DFT results

GaMo3Te3 in P-3, no. 147; r2SCAN+rVV10; volume: 24 Å³/atom
Li3TaO4 in I-43m, (100) surface; r²SCAN; surface energy per unit area: 0.8 J/m²
Rb3Mg3CH3Br8 in Ama2, no. 40; HSE06; calculated minimum vertical gap between the valence and conduction bands: 4.56 eV; calculated Eg^SOC: 4.54 eV
ReTa4 in I4/m, no. 87; r²SCAN; formation energy: -0.2 eV/atom
Pt27Cu5 in P4/mmm; r²SCAN; bulk modulus B: 258 GPa
Ag in C2/m, no. 12; PBEsol; formation energy: 0.1 eV/atom
PbSb2O6-type CaO6Sb2 in P-31m, no. 162, (10-11) slab; r²SCAN; surface energy per unit area: 1.1 J/m²
Co5O14Si2Ta2 in P-1, no. 2; r2SCAN+U+rVV10; magnetic moment: 0.0 Bohr magnetons per atom